Task: estimate the GLLB-SC result for monoclinic Mg₃ZnSeS₃ (space group Cm).
Answer: calculated band gap 4.51 eV